Calculated properties

According to hybrid DFT (HSE06), an N vacancy with added H near the interface of pseudomorphic Al0.25Ga0.75N on GaN(0001) (1.6 Å deep in GaN, interface 1, Ga-face (0001) GaN/Al0.25Ga0.75N) (remark: one site in one model; not checked against measurements) has a binding energy E_b referenced to an isolated H atom, positive for a bound state, with the defect charge unchanged at 0 of 2.24 eV and an energy gain on capture of a neutral H atom from vacuum (Fermi level at the GaN conduction-band minimum, positive if exothermic) of 2.18 eV.
At the DFT-LDA level, wz-AlN with a cation-site In concentration of 33.3% ((0001) film, biaxial strain ε = -3%, one Al32In16N48 quasirandom cell, no domain walls) (remark: the same calculation in r2SCAN+rVV10 missed its lab check) shows a clamped-film piezoelectric coefficient d33,f along the film normal of 2.26 pm/V.
According to RPBE ΔSCF on r2SCAN+rVV10 geometries, a Ru atom (bonded to 4 O, and to N of the surface) of intact adsorbed RuO4 on pristine TiN(100) (coverage 0.86 × 10¹⁴ cm⁻²) (remark: its lab check passed, but had no case like this; partly dissociated, with a bond stretched by over 18%; its calibration, in a metal, may not carry over; less sure for a transition metal in a compound) has a binding energy of the Ru 3d5/2 photoemission line (zero at the Fermi level, calibrated using one measured line) of 280.40 eV.
At the DFT (PBEsol) level, S diffusion along the Σ11 (113)[1-10] symmetric tilt grain boundary in fcc Rh (remark: the same calculation in r2SCAN missed its lab check) shows a diffusion activation energy along [1-10], including any defect formation of 2.05 eV, a diffusion activation energy along [33-2], including any defect formation of 2.39 eV, a minimum activation energy over directions, referenced to bulk diffusion of -0.45 eV and a segregation-corrected activation energy difference, Q_gb + E_seg − Q_bulk (easiest direction) of -1.13 eV.
According to B2GP-PLYP-D3(BJ)//ωB97X-D3(BJ), the gas-phase dissociative electron attachment e⁻ + BMe(NH3) → B(NH3)⁻ (as loosely held pieces) + CH3 (remark: not checked against measurements) has a thermochemical threshold E_th(0 K) of -0.05 eV.
At the LAK on r2SCAN geometries level, an O atom (bonded to 1 In and 3 Zn; 2.68 Å from the defect) at an O vacancy holding two H (charge 0; as two H on metals; the missing O was bonded to 1 In, 1 Ga and 2 Zn; nearest metals Ga at 1.8 Å, Zn at 1.8 Å, Zn at 2.5 Å, In at 2.9 Å and Zn at 3.5 Å) in a-In–Ga–Zn–O with cation ratio In:Ga:Zn = 1:3:6 (remark: such values missed their lab check; a learned potential made the glass; includes a lasting rearrangement of the glass) shows a ¹⁷O quadrupole coupling constant (C_Q) of 1.80 MHz.
According to LAK ΔSCF on r2SCAN geometries, a Ga atom (with a share of the trapped electrons; neighbours O at 1.95, 1.97, 1.98 and 2.21 Å; nearest metal Ga at 2.51 Å; 3.36 Å from the defect) at interstitial H (charge -1; as a hydroxyl; nearest metals Ga at 2.4 Å, Ga at 2.6 Å, Ga at 2.7 Å, Ga at 2.8 Å and Ga at 2.9 Å) in Ga2O3 in the amorphous state (remark: not checked against measurements; a learned potential made the glass; metals trap two of the electrons, and in HSE06 such forms are almost never as stable as charge +1; includes a lasting rearrangement of the glass; without the cell's charged background, about 0.2 eV higher per unit of positive charge) has a ΔBE(Ga 2p) relative to the Ga mean in the defect-free film of -0.37 eV.
According to optB88-vdW//rev-vdW-DF2, H loss from cyclic C(CHCH3)CCCHCH* to cyclic C(CHCH2)CCCHCH* and adsorbed H on Si-terminated NiSi2(111) (remark: not checked against measurements) has a ΔE of reaction with adsorbates at infinite separation of 0.29 eV.
At the HSE06 on r2SCAN geometries level, interstitial K in amorphous SrTiO3 (ε_F = E_g/2, referenced to the VBM) (remark: not checked against measurements; a learned potential made the glass) shows a q of the most stable charge state of 1 e.
According to scalar-relativistic r2SCAN, the Si + Cr system (two neutral atoms in free space) (lowest-lying state found, unrestricted orbitals) has a net number of unpaired electrons at 1.2 Å of 4, a net number of unpaired electrons at 1.3 Å of 4, a net number of unpaired electrons at 1.4 Å of 4 and a net number of unpaired electrons at 1.5 Å of 4.
According to r2SCAN+rVV10, a vacuum-separated ZrO2 (011) slab containing 8 cation planes and constructed from the non-centrosymmetric orthorhombic structure (space group Pca2_1) (polar axis [001], F-substituted surfaces, 2 O per 38 Å² on each face exchanged for 2 F apiece) (remark: not checked against measurements; it may have no barrier to the lower form; only metastable) has a deviation of the cation interplanar spacing d_7,8 from its bulk value (planes indexed from the surface with positive polarization charge) of -1.3 %.
According to r2SCAN-D4//PBE0-D3(BJ), the gas-phase reaction Mo(OiPr)4 → Mo(OH)(OiPr)3 + propene (remark: not checked against measurements; a ground state's spin is unsure) has a ΔrH(298 K) of 76.0 kJ/mol.